Calculated properties

La3Au intermetallic (Pnma, no. 62) / r2SCAN / net spin moment: 0.13 μB per atom
rubidium magnesium plutonium telluride RbMgPuTe3 (P2_1/m, no. 11) / r²SCAN+rVV10 / net spin moment: 0.00 μB per atom
CoCaP2O7 (P2_1/c, no. 14) / r²SCAN+U / net spin moment: 0.00 μB per atom
Sr2CuF6 (I4/mmm) / r2SCAN / net spin moment: 0.00 μB per atom
U2Ir2Sn intermetallic (P4/mbm, no. 127) / r2SCAN / net spin moment: 0.00 μB per atom
thallium silver chromium sulfide Tl2AgCrS4 (C2/c, no. 15) / r²SCAN+rVV10 / net spin moment: 0.12 μB per atom
SnNb3P6O24 (R3, no. 146) / r2SCAN / net spin moment: 0.03 μB per atom
MnLaSbO6 (P312, no. 149) / r²SCAN+U / net spin moment: 0.00 μB per atom
zinc gold fluoride ZnAuF6 (R-3, no. 148) / r2SCAN / net spin moment: 0.00 μB per atom
Fe3NiRh12 intermetallic (P4/mmm, no. 123) / r2SCAN / net spin moment: 0.43 μB per atom
FeTh2S5 (C2/c) / r2SCAN / net spin moment: 0.00 μB per atom
strontium manganese copper antimonide Sr3Mn2Cu2Sb4 (P-3m1, no. 164) / r²SCAN+rVV10 / net spin moment: 0.00 μB per atom
Co2O3F (Cmcm, no. 63) / r²SCAN+U / net spin moment: 0.00 μB per atom
chromium titanium telluride CrTiTe4 (C2/m, no. 12) / r²SCAN+rVV10 / net spin moment: 0.44 μB per atom
Y2IrGa3 intermetallic (P6_3/mmc, no. 194) / r2SCAN / net spin moment: 0.05 μB per atom
RhGeRuO6 (P4_2nm, no. 102) / r2SCAN / net spin moment: 0.11 μB per atom
MnPd8As2 (Cm) / r2SCAN / net spin moment: 0.00 μB per atom
europium silicide EuSi2 (I4_1/amd, no. 141) / r2SCAN / net spin moment: 0.00 μB per atom
rubidium zinc manganese chloride Rb2ZnMnCl6 (Fm-3m, no. 225) / r²SCAN+U+rVV10 / net spin moment: 0.00 μB per atom
radium lutetium neptunium oxide Ra2LuNpO6 (Fm-3m, no. 225) / r2SCAN / net spin moment: 0.00 μB per atom
EuMgAg5 intermetallic (I-4m2, no. 119) / r2SCAN / net spin moment: 1.03 μB per atom
Fe5RhPt4 intermetallic (Pmmm, no. 47) / r2SCAN / net spin moment: 0.00 μB per atom
sodium actinium manganese oxide NaAc2MnO6 (P2_1/c, no. 14) / r²SCAN+U / net spin moment: 0.20 μB per atom
silver palladium bromide AgPd2Br6 (C2/c, no. 15) / r²SCAN+rVV10 / net spin moment: 0.00 μB per atom
scandium cobalt indium germanide Sc3CoIn3Ge2 (P-62m, no. 189) / r2SCAN / net spin moment: 0.00 μB per atom
Y7Co6Al7 intermetallic (P4/mbm, no. 127) / r2SCAN / net spin moment: 0.07 μB per atom
CuPdP2O7 (C2/c) / r2SCAN / net spin moment: 0.09 μB per atom
calcium manganese tin oxide CaMnSnO4 (Imma, no. 74) / r²SCAN+U / net spin moment: 0.00 μB per atom
barium manganese bismuth fluoride BaMnBiF (P4/nmm, no. 129) / r²SCAN+rVV10 / net spin moment: 0.00 μB per atom
BaSr3Zn intermetallic (Pm-3m, no. 221) / r2SCAN / net spin moment: 0.00 μB per atom
V2MnAl intermetallic (Immm, no. 71) / r2SCAN / net spin moment: 0.00 μB per atom
silver nickel rhodium fluoride AgNiRhF6 (P4_2nm, no. 102) / r²SCAN+U / net spin moment: 0.00 μB per atom